1. Sr2HfZrO6 (No. 25): r²SCAN CBM effective mass 0.53 mₑ
2. yttrium orthoaluminate (No. 140): revPBE CBM effective mass 0.65 mₑ
3. AlB3N4 (No. 44), at 6 GPa: PBE+D4 CBM effective mass 0.45 mₑ
4. YAlN2 (No. 123): PBEsol CBM effective mass 0.10 mₑ